Simulation summary

1. HfGe2O6 [C2/c], (100) surface, ending in O over O and Ge, from the bulk band edges: r2SCAN electron affinity χ 3.69 eV